Calculated properties

Pb4Sn4SeSTe6 [P-1] / PET-MAD-S 1.6 (machine-learned potential) / G_H 21.21 GPa / Young's modulus (Voigt–Reuss–Hill average) 54.30 GPa / Poisson's ratio ν_H in the Hill approximation 0.280 / longitudinal sound velocity v_l (polycrystalline) 3.138 km/s / shear sound speed (polycrystalline) 1.734 km/s / θ_D^el 181.0 K
AlAg3Pd4 [I4/mmm] / MACE-MPA-0 (machine-learned potential) / G_H 38.24 GPa / Young's modulus (Voigt–Reuss–Hill average) 103.9 GPa / C11 163.5 GPa / C12 81.71 GPa / C13 117.1 GPa / C33 148.2 GPa
Hg5ZnS4Te2 [P3m1] / Stillinger-Weber (force field) / G_H 18.97 GPa / Young's modulus (Voigt–Reuss–Hill average) 51.86 GPa / C11 89.31 GPa / C12 52.60 GPa / C13 50.61 GPa / C33 98.88 GPa
TaMoSi2C4 [P3m1] / PET-OMat-S (machine-learned potential) / G_H 74.76 GPa / Young's modulus (Voigt–Reuss–Hill average) 199.3 GPa / C11 325.0 GPa / C12 115.9 GPa / C13 128.9 GPa / C33 407.3 GPa
Ba2C3 [Pnnm] / MACE-MPA-0 (machine-learned potential) (remark: doubtful) / G_H 13.46 GPa / Young's modulus (Voigt–Reuss–Hill average) 36.24 GPa / Poisson's ratio ν_H in the Hill approximation 0.346 / longitudinal sound velocity v_l (polycrystalline) 3.595 km/s / shear sound speed (polycrystalline) 1.742 km/s / θ_D^el 204.2 K
Ga4Fe [P4/mmm] / PET-OMat-S (machine-learned potential) / G_H 12.02 GPa / Young's modulus (Voigt–Reuss–Hill average) 34.29 GPa / highest Γ-point phonon frequency of the simulation cell 254.4 1/cm / Poisson's ratio ν_H in the Hill approximation 0.426
RuTiO3 [R-3m] / PET-OMat-S (machine-learned potential) / G_H 19.44 GPa / Young's modulus (Voigt–Reuss–Hill average) 56.21 GPa / C11 194.8 GPa / C12 139.6 GPa / C13 202.0 GPa / C33 298.0 GPa
Ga2Au2Co [P3m1] / r2SCAN (remark: doubtful) / G_H 24.90 GPa / Young's modulus (Voigt–Reuss–Hill average) 69.18 GPa / C11 145.9 GPa / C12 103.1 GPa / C13 66.34 GPa / C33 172.9 GPa
CoBaNaH6 [F-43m] / PBEsol / G_H 16.80 GPa / Young's modulus (Voigt–Reuss–Hill average) 43.82 GPa / C11 67.08 GPa / C12 22.37 GPa / C44 13.86 GPa
Bi2Zr3LuLa4Sb2 [C2] / PET-OMat-S (machine-learned potential) / G_H 28.51 GPa / Young's modulus (Voigt–Reuss–Hill average) 74.44 GPa / Poisson's ratio ν_H in the Hill approximation 0.305 / longitudinal sound velocity v_l (polycrystalline) 3.600 km/s / shear sound speed (polycrystalline) 1.906 km/s / θ_D^el 205.6 K
Mo3Ta2 [I4/mmm] / PET-OMat-S (machine-learned potential) / G_H 84.10 GPa / Young's modulus (Voigt–Reuss–Hill average) 225.0 GPa / C11 385.1 GPa / C12 155.9 GPa / C13 155.6 GPa / C33 375.9 GPa
K2PdF6 [Fm-3m] / r2SCAN / G_H 11.77 GPa / Young's modulus (Voigt–Reuss–Hill average) 30.42 GPa / C11 39.21 GPa / C12 16.96 GPa / C44 12.22 GPa